DFT results

compound; functional; remark; reaction energy for separately adsorbed reactants and products [eV]
CH₃N(ads) → CH₃(ads) + N(ads) on the Ru(10-15) surface; r2SCAN+rVV10//rev-vdW-DF2; not checked against measurements; -0.63
BHBr₂(ads) → BHBr(ads) + Br(ads) on the Mo(110) surface; r2SCAN+rVV10//rev-vdW-DF2; not checked against measurements; -1.25